DFT results

CoPd4PtSi3 (Pm, #6), shear strain of +6.75% between the [001] and [010] directions | WC | density of states within about 0.2 eV of the Fermi energy 0.467 states/eV per atom | electron spin polarization in an energy window around E_F -41.56 % | maximum local spin moment 0.867 Bohr magnetons
Si4GeC3 (P-43m, #215), biaxial ε_∥ = +1%, (001) plane | DFT-PBEsol (remark: doubtful) | density of states within about 0.2 eV of the Fermi energy 0.119 states/eV per atom